Calculated properties

According to DFT (PBE), ScInS3(10-10) in P63/mmc, no. 194 (14.4 Å thick film) has a surface energy per unit area of 0.43 J/m^2.
According to PET-OMat-S (machine-learned potential), a neutral Ni monovacancy (V_Ni) in NiRu3 in P-6m2, no. 187 (Ru-rich chemical potentials, 36 atoms per supercell, biaxial ε_∥ = +1% in (0001)) has an E_f of 2.01 eV.
At the DFT (PBEsol) level, In6Cd6Zn3Mg in P1, no. 1 (remark: doubtful: the cell and its end members may not have kept one structure) shows a mixing energy relative to Mg2Cd3In3 and Zn2Cd3In3 in the Cm structure of 6.433 meV/atom.
According to DFT (PBEsol), an As dopant on a Si site (As_Si) (site 1 of 2) in TiPt6Si2 in P3, no. 143 (1 of 6 replaced) has a lattice constant a of 6.753 Å, a unit-cell edge length c of 3.389 Å, a mean dopant-site bond length (CN = 9) of 2.684 Å and a volume change per atom of 1.001 %.
According to DFT (PBE), Sn2SiC(11-20) in R3m, no. 160 (7.7 Å thick film) (remark: doubtful: it includes the strain energy of another functional's geometry) has a surface energy per unit area of 0.49 J/m^2.
At the DFT (r2SCAN) level, a neutral Sn antisite on the Cd site (Sn_Cd) in CdB4Sn in Pmmm, no. 47 (periodic cell with 24 atoms) shows a DOS within ~0.4 eV of E_F of 0.259 states/eV per atom.
At the DFT (PBEsol) level, ZnHgSSe(11-20) in R3m, no. 160 (8.1 Å thick film) shows a surface energy per unit area of 0.30 J/m^2.
According to optB86b-vdW, Zr2HfN3(001) in Immm, no. 71 (4.8 Å thick film) has a WF of 3.43 eV.
According to LAK, 6R-calcium digermanide(11-20) in R-3m, no. 166 (4.0 Å thick film) has a WF of 3.86 eV.
At the DFT (PBEsol) level, the (001) surface of rock-salt AgCl in Fm-3m (8.4 Å film) shows a CBM depth below vacuum of 4.61 eV. As measured, AgCl (Fm-3m) has an electron affinity of 3 eV.
According to DFT (PBE), the (100) surface of HfZrO4 in Pmmn (3.6 Å film) has a calculated band gap E_g of 3.71 eV.
According to r2SCAN+rVV10, an Al dopant on a Ga site (Al_Ga) in wurtzite gallium mononitride (1 of 24 replaced) has a substitutional energy of -1.91 eV.
At the DFT (PBE) level, AlFeF5 in Immm, no. 71 shows a largest on-site spin moment of 3.671 μB.
According to revPBE, MnP-type nickel monogermanide(100) (5.4 Å thick film) has a DOS within ~0.2 eV of E_F of 0.674 states/eV per atom.
At the DFT (PBEsol) level, MgTiO3 in R32 shows an average electronic part of the relative permittivity of 5.322.
At the HSE06@PBE level, barium monosulfide(11-20) in P63/mmc, no. 194 (10.9 Å thick film) shows a VBM depth below vacuum of 4.64 eV. When BaS (cubic, Fm-3m) is measured, the ionisation energy is 4.9 eV (298 K, photoelectric threshold).